Calculated properties

Crystal  Space group  Method  V/N [Å³ per atom]
In3Al3N2As4  P3m1  DFT-PBEsol  20.8
Nd$_{11}$Ni$_{4}$In$_{9}$  Cmmm, No. 65  DFT-PBE  26.0